Computed values

When MgCp2 adsorbed on bare RuAl(110) (coverage 1.00 per nm², intact) is calculated with rev-vdW-DF2 (remark: partly dissociated, with a bond stretched by over 18%; at best metastable, as a reacted form is lower in r2SCAN+rVV10), the shortest bond from adsorbate Mg to surface Ru is 2.72 Å.